Simulation summary

1. YPd (Cmcm), (010) surface, ending in Y over Pd: r2SCAN work function 3.00 eV